Task: estimate the HSE06 on r²SCAN geometries result for an O atom (bonded to 1 Ga and 2 Zn; 3.79 Å from the defect) at interstitial H (charge -1; as a hydroxyl; nearest metals Zn at 2.5 Å, In at 2.6 Å, Zn at 2.6 Å, In at 3.0 Å and Zn at 3.0 Å) in low-density a-InGaZnO₄ model with ρ = 4.75 g·cm⁻³ (remark: such values missed their lab check; a learned potential made the glass; it may ionize in a larger cell; metals trap two of the electrons, and in HSE06 such forms are almost never as stable as charge +1; the sign means little, as η is near 1).
Answer: electric quadrupole coupling constant C_Q of the O-17 nucleus -3.04 MHz